DFT results

compound, symmetry, case, theory, remark, mean atomic volume [Å³ per atom]
NiSiC, F-43m, -, MACE-MPA-0 (machine-learned potential), -, 10.4
Mn2PBr, #8, under uniaxial strain of -2% in the [100] direction, PET-OMat-S (machine-learned potential), doubtful: it relaxed to a cell whose proportions differ from the given one's by over 8%, 17.6